Computed values

r2SCAN predicts that orthorhombic Ga2 La1 Pd1 Si1 (space group Imm2, no. 44) (remark: without LO-TO splitting) has a highest Γ-point phonon frequency of 323 cm-1. PBE0-1/3 gives cubic F6 Ni1 Zr1 (space group Fm-3m, no. 225) ((001) biaxial strain, ε = -1.5%) (remark: without LO-TO splitting) a highest Γ-point phonon frequency of 708 cm-1.